LAK on r²SCAN geometries gives an O atom (bonded to 3 In and 1 Zn; 3.09 Å from the defect) at an O vacancy holding two H (charge 0; as two H on metals; the missing O was bonded to 1 In, 1 Ga and 1 Zn; nearest metals Ga at 2.0 Å, Zn at 2.2 Å, In at 2.2 Å, Ga at 3.0 Å and Zn at 3.7 Å) in amorphous InGaZnO4 of low density (4.75 g/cm³) (remark: such values missed their lab check; a learned potential made the glass) a nuclear quadrupole coupling constant C_Q of ¹⁷O of 2.22 MHz.